Within r2SCAN+rVV10, the (001) surface of Hg2Cd3SeS4 (space group I-4m2) (ending in half a plane of Hg over S, from the bulk band edges) is found to have an E_vac − E_VBM of 5.67 eV.